{"compound": "Pt", "space_group": "Fm-3m, No. 225", "system": "isolated 1.13 nm thick (111) slab, thickness: 5 atomic layers, top-side adsorbate: ordered O at 7.5 atoms/nm², temperature: 300 K, transport direction: [1-21]", "method": "PBEsol", "remark": "not checked against measurements", "Sharvin conductance per unit width with E_F shifted by -0.2 eV [G₀/nm]": 19.9, "Sharvin conductance per unit width with E_F shifted by -0.1 eV [G₀/nm]": 19.5, "Sharvin conductance per unit width with E_F shifted by +0.1 eV [G₀/nm]": 16.3, "Sharvin conductance per unit width with E_F shifted by +0.2 eV [G₀/nm]": 15.0}
{"compound": "TaN", "space_group": "P-6m2, No. 187", "system": "isolated 3.03 nm thick (0001) slab, 21 atomic layers, Ta-terminated on both sides, T = 300 K, transport along [1-100]", "method": "r2SCAN", "remark": "not checked against measurements; magnetic here, unlike the bulk, perhaps spuriously; functionals differ widely on its moments; another spin state competes", "Sharvin conductance per unit width with E_F shifted by -0.2 eV [G₀/nm]": 10.9, "Sharvin conductance per unit width with E_F shifted by -0.1 eV [G₀/nm]": 8.89, "Sharvin conductance per unit width with E_F shifted by +0.1 eV [G₀/nm]": 6.30, "Sharvin conductance per unit width with E_F shifted by +0.2 eV [G₀/nm]": 5.96}
{"compound": "NbP", "space_group": "I41md, No. 109", "system": "isolated 1.09 nm thick (112) slab, 10 atomic planes, asymmetric terminations, Nb-terminated upper surface with an ordered array of 3.4 Cl adatoms per nm², 300 K, current parallel to [11-1]", "method": "r2SCAN", "remark": "not checked against measurements; magnetic here, unlike the bulk, perhaps spuriously; functionals differ widely on its moments", "Sharvin conductance per unit width [G₀/nm]": 2.21, "ballistic Landauer conductance per cross-sectional area G/A [×10¹⁵ S/m²]": 0.156, "area-normalized ballistic conductance relative to bulk": 4.42, "conductivity normalised by its bulk value at the same constant τ": 2.63, "majority-spin fraction of the ballistic conductance [%]": 59, "G_bal/G_bal,clean along the same crystal direction": 0.739}
{"compound": "PtAl", "space_group": "P213, No. 198", "system": "isolated 0.73 nm thick (100) slab, ordered adsorption of 4.2 F atoms per nm² on the upper surface of a film 6 atomic layers thick, both surfaces ending in Al/Pt and cut 0.92 Å above the next Al/Pt layer, current flow at 300 K along the in-plane <100> direction that conducts better", "method": "PBEsol on rescaled r2SCAN geometries", "remark": "not checked against measurements", "Sharvin conductance per unit width with E_F shifted by -0.2 eV [G₀/nm]": 3.49, "Sharvin conductance per unit width with E_F shifted by -0.1 eV [G₀/nm]": 3.32, "Sharvin conductance per unit width with E_F shifted by +0.1 eV [G₀/nm]": 3.65, "Sharvin conductance per unit width with E_F shifted by +0.2 eV [G₀/nm]": 4.07}